DFT results

[DFT-r2SCAN] ordered BeSiP1.5Sb0.5 [C2]: bulk modulus B = 88 GPa
[SevenNet-0 (machine-learned potential)] Sr2CdSeO6 [Fm-3m]: bulk modulus B = 115 GPa
[PET-OMat-S (machine-learned potential)] Ba2MgAg3Sn4 [P-4m2]: bulk modulus B = 46 GPa
[PET-MAD-S 1.6 (machine-learned potential)] Cu2BiSbS2Cl4 [Amm2]: bulk modulus B = 40 GPa
[DFT-PBEsol] Ba2AgAl [R3m]: bulk modulus B = 13 GPa
[DFT-PBEsol] Li2CdSiSe4 [I-42m]: bulk modulus B = 38 GPa
[PET-OMAD-S (machine-learned potential)] ordered SnCdSe0.5Te1.5 [Cmmm]: bulk modulus B = 47 GPa
[MACE-MPA-0 (machine-learned potential)] ZrNb3O6 [R-3]: bulk modulus B = 125 GPa